crystal; system; method; remark; result
H-terminated Si(100)-(2×1) with one H per dimer atom; reaction Si-H* + InMe3 → Si-InMe2* + CH4 (ligand exchange on a hydrogen-ended surface), 1.18 nm² cell; transition-state theory on ωB97M-V//r2SCAN+rVV10; not checked against measurements; "log10[k(300 °C)/s⁻¹], starting from the adsorbed state 0.4; log10[k(400 °C)/s⁻¹], starting from the adsorbed state 2.2"
clean Si(001)-2×1; reaction Ge2H6(g) → Ge2H5* + H* (dissociative adsorption) at the two atoms of one dimer (bare Ge and bare Ge), 2.36 nm² cell; transition-state theory on r2SCAN+rVV10; "this method missed its lab check on barriers; a barrierless path may exist"; "log10[k(800 °C)/s⁻¹], starting from the adsorbed state 9.5; log10[k(1000 °C)/s⁻¹], starting from the adsorbed state 9.9"
hydroxylated α-cristobalite SiO2(101) with 4.9 single silanols per nm²; reaction O-H* + HfCp(NMe2)3 → O-Hf(NMe2)3* + CpH (first ligand exchange), 1.63 nm² cell; transition-state theory on r2SCAN+rVV10; "this method missed its lab check on barriers; a higher saddle may lie on the way"; "log10[k(100 °C)/s⁻¹], starting from the adsorbed state 3.2; log10[k(200 °C)/s⁻¹], starting from the adsorbed state 5.3; log10[k(300 °C)/s⁻¹], starting from the adsorbed state 6.6; log10[k(400 °C)/s⁻¹], starting from the adsorbed state 7.6"